We ran TPSSh on orthorhombic Mg$_3$CdSe$_4$ (space group Cmmm) (constrained to the Mg$_3$ZnSe$_4$ lattice) and found that its theoretical E$_g$ is 1.65 eV. We ran HSE06 on monoclinic KNaAg$_2$C$_4$N$_4$ (space group P2/m) (pressure: 4 GPa) and found that its theoretical E$_g$ is 3.93 eV. When tetragonal FePtAl$_2$ (space group P4/mmm) is calculated with EAM (force field), the mean atomic volume is 14.0 Å³ per atom. When tetragonal ZrTiSi (space group I4/mmm) (biaxially strained by +1.2% in the (001) plane) is calculated with PBEsol, the DOS near E$_F$ (about ±0.2 eV) is 0.953 states/eV per atom, the E$_{strained}$ − E$_{unstrained}$ is 4.399 meV per atom and the average in-plane stress (σ$_{xx}$ + σ$_{yy}$)/2 (tensile > 0) is 3.293 GPa. When orthorhombic HfRuVN$_3$ (space group Imm2) is calculated with TM (remark: doubtful: a missing or small moment may come from starting with too little spin, or none), the mean atomic volume is 10.6 Å³ per atom. We ran HSE06 on monoclinic InAl$_3$As$_3$N (space group Pm) and found that its DOS near E$_F$ (about ±0.2 eV) is 0.052 states/eV per atom. We ran SevenNet-0 (machine-learned potential) on Al8P4As3Sb (space group P3m1) (-2.25% uniaxial strain along [11-20]) (remark: without LO-TO splitting) and found that its highest-frequency Γ mode without LO–TO splitting is 415 cm^-1. When PbGe5 (space group P-4m2) is calculated with HSE06, the DOS near E$_F$ (about ±0.4 eV) is 0.060 states/eV per atom, the Voigt–Reuss–Hill shear modulus is 37.65 GPa, the aggregate Young's modulus Y (VRH) is 93.14 GPa, the second-order elastic constant C$_{11}$ is 109.1 GPa, the second-order elastic constant C$_{12}$ is 30.60 GPa and the second-order elastic constant C$_{13}$ is 38.50 GPa. We ran PET-OMAD-S (machine-learned potential) on rhombohedral Hg$_4$SeTe$_3$ (space group R3m) and found that its Voigt–Reuss–Hill shear modulus is 11.50 GPa, its aggregate Young's modulus Y (VRH) is 31.64 GPa, its second-order elastic constant C$_{11}$ is 63.15 GPa, its second-order elastic constant C$_{12}$ is 34.96 GPa, its second-order elastic constant C$_{13}$ is 29.89 GPa and its second-order elastic constant C$_{33}$ is 67.28 GPa. We ran PBEsol on tetragonal NaBaAgHfSe$_4$ (space group I-4) (remark: without LO-TO splitting) and found that its highest-frequency Γ mode without LO–TO splitting is 231 cm^-1. When ScCo2Pb (space group Fm-3m) is calculated with v2-sregTM, the net magnetic moment μ is 0.29 μB/atom. When cubic Ca$_4$Zr$_3$PbO$_{12}$ (space group Im-3m) is calculated with r2SCAN, the formation energy per atom is -2.97 eV atom⁻¹.